First-principles data

MoSSe (P63mc) | DFT-LDA | volume 18.2 Å³/atom